La3AuN (Cmcm, #63)
functional: r²SCAN+rVV10
absorption of a small sphere in water (400 to 700 nm): 28 μm²/μm³
absorption of a small sphere in water (700 to 1350 nm): 7.5 μm²/μm³

Ta3Mo5 (Immm, #71)
functional: r²SCAN
absorption of a small sphere in water (400 to 700 nm): 11 μm²/μm³
absorption of a small sphere in water (700 to 1350 nm): 4.0 μm²/μm³

Rh4Pt2In2B (I4/mmm)
functional: r²SCAN
absorption of a small sphere in water (400 to 700 nm): 15 μm²/μm³
absorption of a small sphere in water (700 to 1350 nm): 4.0 μm²/μm³

CrMnIrSi (F-43m, #216)
functional: r²SCAN
absorption of a small sphere in water (400 to 700 nm): 7.3 μm²/μm³
absorption of a small sphere in water (700 to 1350 nm): 3.1 μm²/μm³